DFT results

Within MACE-MPA-0+D3(BJ) (machine-learned potential), ZrSn3S8 [P2/m] is found to have an energy of formation of -0.80 eV per atom.
HfZr2TiSe8 [P2/m] was studied in r2SCAN+rVV10 (remark: doubtful: it includes the strain energy of another functional's geometry), where its energy of formation equals -1.49 eV per atom.
Within r2SCAN+rVV10, W$_{6}$Re [C2/m] is found to have an energy of formation of 0.03 eV per atom.
Within PBE, MoW$_{2}$VS$_{8}$ [Pmm2] (remark: doubtful: it includes the strain energy of another functional's geometry) is found to have an energy of formation of -0.89 eV per atom.
Within PET-OMat-S (machine-learned potential), yttrium dodecaboride [Fm$\bar{3}$m] is found to have an energy of formation of -0.23 eV per atom.
HfZrN2 [C2/m] was studied in BLYP (remark: doubtful: it includes the strain energy of another functional's geometry), where its energy of formation equals -1.66 eV per atom.
PtNi$_{3}$Al$_{4}$ [Cmmm] was studied in PBE (remark: doubtful: it includes the strain energy of another functional's geometry), where its energy of formation equals -0.70 eV per atom.
In4AsSb3 [Amm2] was studied in PBE, where its energy of formation equals -0.13 eV per atom.
Within PBEsol, Li2Ag5 [C2/m] (remark: doubtful: it includes the strain energy of another functional's geometry) is found to have an energy of formation of -0.08 eV per atom.
Within rev-vdW-DF2, Mo3ReS8 [Pmm2, orthorhombic] is found to have an energy of formation of -0.88 eV per atom.
Y$_{2}$ScInN$_{4}$ [Cm] was studied in optB88-vdW (remark: doubtful: it includes the strain energy of another functional's geometry), where its energy of formation equals -1.68 eV per atom.
Within r2SCAN, a two-dimensional (2D) nanosheet of ordered W$_{0.5}$Mo$_{0.5}$Te$_{2}$ [Cm] (number of layers: 1) (remark: doubtful: it includes the strain energy of another functional's geometry) is found to have an energy of formation of -0.18 eV per atom.
A two-dimensional (2D) nanosheet of Sn$_{2}$PtS$_{3}$Se$_{3}$ [Cm] (number of layers: 1) was studied in r2SCAN (remark: doubtful: it includes the strain energy of another functional's geometry), where its energy of formation equals -0.45 eV per atom.
Within PBEsol, AlGa$_{3}$N$_{2}$P$_{2}$ [P3m1] is found to have an energy of formation of -0.31 eV per atom.
W2HfMoSe8 [P1] was studied in vdW-DF2, where its energy of formation equals -0.61 eV per atom.
α-NaS [P-62m] was studied in PBE (remark: doubtful: it includes the strain energy of another functional's geometry), where its energy of formation equals -0.83 eV per atom. When it is measured, the formation enthalpy is -397 kJ/mol for Na2S2 (298 K).